[DFT-PBE] intermetallic InMn2AlSn2 (space group P4mm, #99), in the ferromagnetic phase: density of states within about 0.4 eV of the Fermi energy = 0.613 states/eV per atom, spin polarisation near the Fermi level = -18.48 %, maximum atom-resolved spin moment = 2.897 μ_B
[PBE+U] Y3PbVO8 (space group Cmcm): maximum atom-resolved spin moment = 0.000 μ_B
[rVV10] ThZn2 (space group P6/mmm), on the lattice of ThNi2 (remark: doubtful): ⟨vF⟩ = 3.434 10⁵ m/s
[DFT-PBEsol] lanthanum yttrium oxide (LaYO3) (space group P3m1, #156), +3% biaxial strain parallel to (0001): volume per atom = 15.0 A^3/atom
[DFT-PBEsol] Co3Fe (space group C2/m), +2.4% biaxial strain in the (001) plane: unit-cell parameter a = 8.368 angstrom, b-axis lattice constant = 2.526 angstrom, c = 4.183 angstrom, crystal density = 8.942 g/cm3, average nearest-neighbour interatomic distance = 2.430 angstrom, minimum first-shell coordination distance d_min of Co = 2.417 angstrom
[DFT-PBEsol] potassium scandium oxide KScO2 (space group R-3m, #166), -3% [1-100] uniaxial strain: c = 18.29 angstrom, crystal density = 3.630 g/cm3, average nearest-neighbour interatomic distance = 2.249 angstrom, minimum first-shell coordination distance d_min of O = 2.109 angstrom, largest O–ligand distance in the first coordination shell = 2.147 angstrom, average transverse strain = 0.664 %; vs experimental value: unstrained KScO2 (α-NaFeO2 type, R-3m): a = 3.22, c = 18.3 Å (powder), density = 3.46 g/cm³ (powder)
[DFT (LDA)] B1 silicon carbide: ΔHf = 0.41 eV atom⁻¹; vs experimental value: SiC (phase not stated): formation enthalpy = -15 kcal/mol (298 K)
[DFT-HSE06] RbKPb2I6 (space group P4/mmm): theoretical band gap Eg = 1.85 eV